| Compound | Symmetry | Method | Mg a-axis RMS displacement at 298 K [Å] | Square root of the b-axis mean-square displacement of Mg at 298 K [Å] | Square root of the c-axis mean-square displacement (MSD) of Mg at 298 K [Å] | V a-axis RMS displacement at 298 K [Å] | Square root of the b-axis mean-square displacement of V at 298 K [Å] | Square root of the c-axis mean-square displacement (MSD) of V at 298 K [Å] |
|---|---|---|---|---|---|---|---|---|
| Mg2VO3 | Immm | r²SCAN+U | 0.063 | 0.066 | 0.063 | 0.059 | 0.053 | 0.053 |